With DFT-HSE06, we obtain for AgZnCdGaTe4 in No. 6 an energy of mixing ΔE_mix (reference states: AgCd2GaTe4 and AgZn2GaTe4, both in space group Pm) of -2.206 meV/atom.